First-principles data

Formula	Functional	Remark	out-of-plane migration barrier through the layer, starting at the deepest site [eV]
single Ta atom on freestanding pristine monolayer 1T-TiS2	r2SCAN+rVV10	not checked against measurements; a lower state that displaces an atom of the sheet isn't counted	1.81
Ru single atom on a free-standing 1H-MoTe2 monolayer with a single O-for-Te substitution in the top Te layer	r2SCAN+rVV10	not checked against measurements; assumes that the spin changes freely	1.75